DFT results

Crystal  System  Theory  Remark  Decades of uptake selectivity, TiN(100) over HfO2, at 150 °C  Decades of uptake selectivity, TiN(100) over HfO2, at 250 °C
pristine TiN(100) against an amorphous HfO2 surface carrying 6.7 OH groups per nm²  initial uptake of tetrakis(dimethylamido)hafnium after the inhibitor butylphosphonic acid (100 Pa; a layer with a one-molecule gap in each cell wherever it stays), precursor at 10 Pa  transition-state theory on r2SCAN+rVV10 (no better than guessing on published processes)  this method missed its lab check on sticking probabilities; first steps on ideal surfaces, not a film's selectivity; one patch of a glass that a learned potential made; this approach missed its lab check on selectivity; uptake on HfO2 may be too high; uptake on TiN(100) is rough  -22.5  -19.4